Calculated properties

Within DFT (r2SCAN), TaMo6 (space group R-3) is found to have a shear modulus μ of 120 GPa, a Young's modulus of elasticity of 313 GPa, a Poisson ratio of 0.30, a density ρ of 11.3 g/cc, a K of 263 GPa and a universal anisotropy index A^U of 0.27. Within DFT (r2SCAN), PdBe5 (space group F-43m, No. 216) is found to have a shear modulus μ of 142 GPa, a Young's modulus of elasticity of 325 GPa, a Poisson ratio of 0.14, a density ρ of 4.72 g/cc, a K of 152 GPa and a universal anisotropy index A^U of 0.02. Experiment gives PdBe5 (phase not stated) a density of 4.67 g/cm³ (X-ray density). Within DFT (r2SCAN), ScTiSbO6 (space group P-31c, No. 163) is found to have a shear modulus μ of 90.2 GPa, a Young's modulus of elasticity of 232 GPa, a Poisson ratio of 0.28, a density ρ of 5.02 g/cc, a K of 174 GPa and a universal anisotropy index A^U of 0.24. Within r2SCAN+U, Mn6O5F7 (space group C2, No. 5) is found to have a shear modulus μ of 48.7 GPa, a Young's modulus of elasticity of 130 GPa, a Poisson ratio of 0.34, a density ρ of 4.43 g/cc, a K of 124 GPa and a universal anisotropy index A^U of 1.7. Within r2SCAN+rVV10, Cs2KInBr6 (space group P2_1/c, No. 14) is found to have a shear modulus μ of 5.1 GPa, a Young's modulus of elasticity of 13.9 GPa, a Poisson ratio of 0.37, a density ρ of 4.02 g/cc, a K of 18.0 GPa and a universal anisotropy index A^U of 2.8. Ir5Al6 (space group Immm) was studied in DFT (r2SCAN), where its shear modulus μ equals 114 GPa, its Young's modulus of elasticity equals 291 GPa, its Poisson ratio equals 0.27, its density ρ equals 11.9 g/cc, its K equals 215 GPa and its universal anisotropy index A^U equals 0.10. CuMg2InS4 (space group I-42m, No. 121) was studied in DFT (r2SCAN), where its shear modulus μ equals 23.2 GPa, its Young's modulus of elasticity equals 62.2 GPa, its Poisson ratio equals 0.34, its density ρ equals 3.36 g/cc, its K equals 65.5 GPa and its universal anisotropy index A^U equals 1.2. Sc4Ni2Zn (space group R-3m, No. 166) was studied in DFT (r2SCAN), where its shear modulus μ equals 28.0 GPa, its Young's modulus of elasticity equals 75.7 GPa, its Poisson ratio equals 0.35, its density ρ equals 4.75 g/cc, its K equals 85.7 GPa and its universal anisotropy index A^U equals 1.7.